Task: estimate the SCAN+rVV10 result for a (100)-oriented surface of In2GaP2Sb (I-4m2, no. 119) (10.5 Å thick film) (remark: doubtful: it includes the strain energy of another functional's geometry).
Answer: specific surface energy 0.7 J m⁻²

Q: What does HSE give for a (11-20)-oriented surface of Mg3TiRh4 (R-3m, no. 166) (10.9 Å thick film) (remark: doubtful: it includes the strain energy of another functional's geometry)?
A: The specific surface energy is 1.8 J m⁻².

Task: estimate the GGA-PBEsol result for a (10-10)-oriented surface of TaMo5 (P-3m1, no. 164) (11.6 Å thick film).
Answer: specific surface energy 3.3 J m⁻²

Task: estimate the rev-vdW-DF2 result for a (001)-oriented surface of Pd8AuSn2 (Immm, no. 71) (17.9 Å thick film) (remark: doubtful: it includes the strain energy of another functional's geometry).
Answer: specific surface energy 1.5 J m⁻²

Q: What does HISS give for the (001) surface of KGaH2 (Cmcm) (4.5 Å film) (remark: doubtful: it includes the strain energy of another functional's geometry)?
A: The specific surface energy is 0.4 J m⁻².

Task: estimate the r2SCAN+SOC result for a (001)-oriented surface of lead disulfide (Pa-3, no. 205) (10.3 Å thick film) (remark: doubtful: it includes the strain energy of another functional's geometry).
Answer: specific surface energy 0.2 J m⁻²

Q: What does MACE-MPA-0 (machine-learned potential) give for a (11-20)-oriented surface of Ti3TaIn2C2 (P3m1, no. 156) (7.8 Å thick film)?
A: The specific surface energy is 2.0 J m⁻².

Q: What does GGA-PBEsol give for a (110)-oriented surface of Rb2RhCo2S4 (Fmmm, no. 69) (4.9 Å thick film)?
A: The specific surface energy is 0.8 J m⁻².

Q: What does GGA-PBEsol give for a (010)-oriented surface of ScBiSe3 (P2_1/m, no. 11) (7.9 Å thick film)?
A: The specific surface energy is 0.5 J m⁻².

Q: What does SevenNet-l3i5 (machine-learned potential) give for a (100)-oriented surface of β-molybdenum digermanide (8.2 Å thick film)?
A: The specific surface energy is 1.5 J m⁻².

Q: What does GGA-PBEsol give for a (100)-oriented surface of InGaTe3 (C2, no. 5) (19.1 Å thick film) (remark: doubtful: the cell's symmetry or starting geometry may have kept it from a lower structure)?
A: The specific surface energy is 0.4 J m⁻².

Task: estimate the SOGGA result for a (100)-oriented surface of TmCo2Ge2 (I4/mmm, no. 139) (3.9 Å thick film).
Answer: specific surface energy 1.9 J m⁻²

Task: estimate the DFT-LDA result for the (110) surface of In2GeTe (I-42d) (4.5 Å film) (remark: doubtful: it includes the strain energy of another functional's geometry).
Answer: specific surface energy 0.5 J m⁻²

Q: What does GGA-PBEsol give for a (010)-oriented surface of YRuSi (Pnma, no. 62) (4.3 Å thick film)?
A: The specific surface energy is 1.7 J m⁻².

Task: estimate the MACE-MPA-0 (machine-learned potential) result for a (11-20)-oriented surface of ordered In0.5Ga0.5P (R-3m, no. 166) (6.0 Å thick film).
Answer: specific surface energy 0.6 J m⁻²

Q: What does r²SCAN give for a (100)-oriented surface of LaRhSi2 (P2_1/m, no. 11) (8.8 Å thick film)?
A: The specific surface energy is 1.3 J m⁻².

Task: estimate the SG4 result for a (100)-oriented surface of CaMgCu (P4/nmm, no. 129) (4.2 Å thick film) (remark: doubtful: it includes the strain energy of another functional's geometry).
Answer: specific surface energy 0.8 J m⁻²

Task: estimate the r²SCAN result for a (110)-oriented surface of ZrAu2Ga (Fm-3m, no. 225) (7.0 Å thick film).
Answer: specific surface energy 1.2 J m⁻²

Q: What does r²SCAN give for the (010) surface of Hg3S2Se (Cmc21) (7.3 Å film)?
A: The specific surface energy is 0.2 J m⁻².

Task: estimate the r2SCAN+D3(BJ)-ATM result for the (100) surface of SrTcO3 (C2/m) (6.1 Å film).
Answer: specific surface energy 0.6 J m⁻²

Q: What does HSE give for a (100)-oriented surface of Rb3O4F (I4/mmm, no. 139) (8.1 Å thick film) (remark: doubtful: it includes the strain energy of another functional's geometry)?
A: The specific surface energy is 0.1 J m⁻².

Q: What does HSE give for the (11-20) surface of SrAgIn2 (R-3m) (7.0 Å film) (remark: doubtful: it includes the strain energy of another functional's geometry)?
A: The specific surface energy is 0.6 J m⁻².

Task: estimate the r²SCAN result for a (010)-oriented surface of BaZnIn (C2/m, no. 12) (5.0 Å thick film) (remark: doubtful: it includes the strain energy of another functional's geometry).
Answer: specific surface energy 0.5 J m⁻²

Q: What does r²SCAN give for a (001)-oriented surface of CoCrP2 (P2_1/m, no. 11) (17.3 Å thick film) (remark: doubtful: the cells may be in different spin or electronic states, so their differences needn't come from the stated change)?
A: The specific surface energy is 2.0 J m⁻².

Task: estimate the r²SCAN result for a (11-20)-oriented surface of TiVN (P3m1, no. 156) (5.8 Å thick film) (remark: doubtful).
Answer: specific surface energy 2.9 J m⁻²

Q: What does r²SCAN give for a (110)-oriented surface of CoNiCu (P4mm, no. 99) (6.9 Å thick film)?
A: The specific surface energy is 2.2 J m⁻².

Q: What does HSEsol give for a (100)-oriented surface of CaPdCd (Pnma, no. 62) (10.8 Å thick film) (remark: doubtful: it includes the strain energy of another functional's geometry)?
A: The specific surface energy is 1.1 J m⁻².

Task: estimate the HSE result for a (10-10)-oriented surface of Ca2Cu4SiGe (P-3m1, no. 164) (10.6 Å thick film) (remark: doubtful: it includes the strain energy of another functional's geometry).
Answer: specific surface energy 1.2 J m⁻²

Task: estimate the vdW-DF-cx result for a (010)-oriented surface of Pd2PtGe2 (Cmc2_1, no. 36) (20.4 Å thick film) (remark: doubtful: it includes the strain energy of another functional's geometry).
Answer: specific surface energy 1.3 J m⁻²

Q: What does rev-vdW-DF2 give for the (11-20) surface of Hf2ZrTiN4 (P3m1) (7.7 Å film) (remark: doubtful: it includes the strain energy of another functional's geometry)?
A: The specific surface energy is 2.9 J m⁻².

Task: estimate the N12 result for the (100) surface of Ag2Sn3Se8 (C2/m) (12.5 Å film) (remark: doubtful: it includes the strain energy of another functional's geometry).
Answer: specific surface energy -0.1 J m⁻²

Q: What does WC give for a (100)-oriented surface of ordered HgS0.6Se0.4 (C2, no. 5) (4.7 Å thick film) (remark: doubtful: it includes the strain energy of another functional's geometry)?
A: The specific surface energy is 0.4 J m⁻².